| Formula | Symmetry | System | Functional | Remark | Result |
|---|---|---|---|---|---|
| EuHf(AsO4)2 | C2 | 151Eu Mössbauer spectrum | DFT (r2SCAN) | - | Eu isomer shift relative to EuF3 -14.6 mm/s; Eu Mössbauer quadrupole coupling constant e²qQ -14.87 mm/s; main component Vzz of the EFG tensor at Eu -11.8 ×10²¹ V/m²; (Vxx − Vyy)/Vzz at the Eu site 0.77 |
| CuAu5Al4 | Immm | - | DFT (r2SCAN) | - | absorptive part of the interband relative permittivity at 0.5 eV 61; absorptive part of the interband relative permittivity at 0.75 eV 42; absorptive part of the interband relative permittivity at 1 eV 28; absorptive part of the interband relative permittivity at 1.25 eV 26; absorptive part of the interband relative permittivity at 1.5 eV 24; absorptive part of the interband relative permittivity at 2 eV 20 |
| YBiO3 | No. 148 | - | DFT (r2SCAN) | - | energy spacing of the two uppermost valence bands 0.01 eV |
| C13H16N4O2 | No. 18 | - | r2SCAN+rVV10 | - | hole effective mass along the a axis 12 m_0 |
| LaCu2Sn2 | C2/m | - | DFT (r2SCAN) | - | reflectance at 450 nm 50 %; reflectance at 550 nm 53 %; reflectance at 633 nm 53 %; reflectance at 650 nm 52 % |
| FrMo3O8 | No. 164 | - | r2SCAN+U shifted to the HSE06 gap | - | computed E_onset − Eg 0.18 eV; direct absorption onset at α = 10 μm⁻¹ 2.68 eV; direct absorption coefficient at 589 nm 0.00 per μm; maximum theoretical PV efficiency for a 0.5-micrometer-thick absorber (direct absorption only) 12.5 % |
| MgPdPt | Pm | - | DFT (r2SCAN) | - | distance between the nearest magnesium and platinum atoms 2.68 Å; distance between the nearest magnesium and palladium atoms 2.69 Å; distance between the nearest palladium and platinum atoms 2.74 Å |
| BaMg2O3 | No. 71 | - | r2SCAN shifted to the HSE06 gap | - | direct absorption onset at α = 1 μm⁻¹ 5.21 eV; computed E_onset − Eg 0.50 eV; direct absorption onset at α = 10 μm⁻¹ 5.86 eV; direct absorption coefficient at 589 nm 0.00 per μm; maximum theoretical PV efficiency for a 0.5-micrometer-thick absorber (direct absorption only) 0.0 % |
| SrRhAgGe | No. 129 | - | DFT (r2SCAN) | - | ρ × λ (worst axis) 26.1 ×10⁻¹⁶ Ω m² |
| La2Sc2Sn2O | No. 139 | - | DFT (r2SCAN) | - | main component Vzz of the EFG tensor at La 4.73 ×10²¹ V/m²; (Vxx − Vyy)/Vzz at the La site 0.00; magnitude of CQ(La) 23.5 MHz; La NQR frequency ν_NQR (highest line) 5.04 MHz; main component Vzz of the EFG tensor at Sc -1.46 ×10²¹ V/m²; (Vxx − Vyy)/Vzz at the Sc site 0.43 |
| C14H8N2O2 | No. 14 | - | r2SCAN+rVV10 | - | second-order elastic constant C46 3.2 GPa |
| Li2CdUSe4 | No. 10 | - | DFT (r2SCAN) | - | spin splitting between the valence band edges 0.87 eV; energy separation between the spin-up and spin-down conduction band minima 0.88 eV |
| Ca2SbO2Se2 | No. 12 | - | DFT (r2SCAN) | - | Drude plasma energy ħΩ_p 2.20 eV; Fermi velocity vF (rms) 4.35 ×10⁵ m/s; figure of merit ρ0λ 44.9 ×10⁻¹⁶ Ω m²; plasma frequency along the direction where it is lowest 0.39 eV; ωp,max 3.43 eV; ρλ product along the best axis 18.8 ×10⁻¹⁶ Ω m² |
| Ba2Cu7Al12 | No. 174 | - | DFT (r2SCAN) | - | ρ × λ (worst axis) 30.6 ×10⁻¹⁶ Ω m² |
| Ca4PdZn3 | No. 25 | - | DFT (r2SCAN) | - | shear elastic modulus 17.7 GPa; E-modulus 45.9 GPa; Poisson's ratio 0.30; density 3.78 g cm⁻³; inverse volume compressibility 37.3 GPa; universal anisotropy index (5G_V/GR + KV/KR − 6) 0.58 |
| LuCu3Al2 | No. 65 | - | DFT (r2SCAN) | - | DOS at EF 0.35 per eV per atom |
| AgCu2VSe4 | No. 111 | - | DFT (r2SCAN) | - | energy above the ground-state hull 0.0 meV per atom; E_coh per atom 3.70 eV per atom; density 5.21 g cm⁻³ |
| NbNiGa | No. 216 | - | DFT (r2SCAN) | - | average Bader charge of Nb 1.26 e; average Bader charge of Ni -1.11 e; average Bader charge of Ga -0.15 e |
| SrAg3Bi2 | No. 12 | - | r2SCAN+rVV10 | - | atomic volume 25 Å^3/atom |
| Pd2Au5Zn5 | No. 12 | - | DFT (r2SCAN) | - | Pd 4d orbital occupancy per atom 9.5; mean energy of the filled palladium 4d states measured from the Fermi level -2.97 eV; Au 5d orbital occupancy per atom 9.8; mean energy of the filled gold 5d states measured from the Fermi level -5.00 eV; Zn 3d orbital occupancy per atom 10; mean energy of the filled zinc 3d states measured from the Fermi level -7.73 eV |
| Ba2Pt2Ga3Sn | Cm | - | DFT (r2SCAN) | - | second-order elastic constant C11 75.6 GPa; second-order elastic constant C12 37.8 GPa; second-order elastic constant C13 40.7 GPa; second-order elastic constant C22 121 GPa; second-order elastic constant C23 59.2 GPa; second-order elastic constant C33 92.0 GPa |
| VGaAl | No. 65 | - | DFT (r2SCAN) | - | ΔEf -0.2 eV per atom |
| MgNiBN | No. 129 | - | DFT (r2SCAN) | - | σ_abs/V for a small spherical nanoparticle in water at λ = 400–700 nm 18 μm²/μm³; σ_abs/V for a small spherical nanoparticle in water at λ = 700–1350 nm 8.4 μm²/μm³ |
| C16H20CuN4O6 | P-1 | - | hybrid DFT (HSE06) | - | computed energy band gap 3.5 eV |
| YCu4Zn | F-43m | - | DFT (r2SCAN) | metallic, and in good metals electrons carry most of the heat | ratio of bulk to shear moduli (K/G) 2.56; longitudinal sound velocity vL 4.79 km/s; shear-wave speed cs 2.43 km/s; vm 2.72 km/s; Debye temperature TD 332 K; amorphous limit of the lattice thermal conductivity 0.90 W/mK |
| Ti3NbIr | No. 2 | - | DFT (r2SCAN) | - | D(EF) with spin-orbit interaction 1.02 per eV per atom; binding energy per atom relative to free atoms (SOC included) 5.77 eV per atom |
| CsV(C2O4)2·6H2O | C2/m | - | r2SCAN+U+rVV10 | - | ΔEf -1.3 eV per atom |
| Ti10CuSn7 | P-31m | - | DFT (r2SCAN) | - | Sn 5p orbital occupancy per atom 3.1; mean energy of the filled tin 5p states measured from the Fermi level -2.94 eV |
| Sc6SnGe2Se3 | No. 12 | - | DFT (r2SCAN) | - | reflectance at 450 nm 39 %; reflectance at 550 nm 42 %; reflectance at 633 nm 43 %; reflectance at 650 nm 44 % |
| Ag2HgSeCl2 | No. 36 | - | r2SCAN + spin-orbit coupling | - | band gap Eg including spin-orbit coupling (r2SCAN) 1.45 eV |
| CaW2O(PO4)2 | No. 62 | - | r2SCAN+U | - | average Bader charge of Ca 1.69 e; average Bader charge of W 2.09 e; average Bader charge of P 3.88 e; average Bader charge of O -1.51 e |
| Mg2Zn2Ga3 | No. 12 | - | DFT (r2SCAN) | - | σ_abs/V for a small spherical nanoparticle in water at λ = 400–700 nm 6.3 μm²/μm³; σ_abs/V for a small spherical nanoparticle in water at λ = 700–1350 nm 1.8 μm²/μm³ |